At the r2SCAN+rVV10 level, CsPrS2 (R-3m, #166) shows a first moment of the normalized cesium partial phonon density of states of 62 cm^-1, a first moment of the normalized praseodymium partial phonon density of states of 110 cm^-1 and a first moment of the normalized sulfur partial phonon density of states of 203 cm^-1. At the r2SCAN level, ordered Sc0.125Ga0.875N (Cm, #8) shows a first moment of the normalized scandium partial phonon density of states of 312 cm^-1, a first moment of the normalized gallium partial phonon density of states of 236 cm^-1 and a first moment of the normalized nitrogen partial phonon density of states of 578 cm^-1.